| Crystal | Functional | Remark | Activation barrier from reactants adsorbed at infinite separation [eV] |
|---|---|---|---|
| the reaction Al(CH3)3* + RuCl4* → Al(CH3)3Cl* + RuCl3* on Ru(0001) | optB88-vdW//rev-vdW-DF2 | the same calculation in rev-vdW-DF2 missed its lab check; only an estimate, as no saddle converged | 0.21 |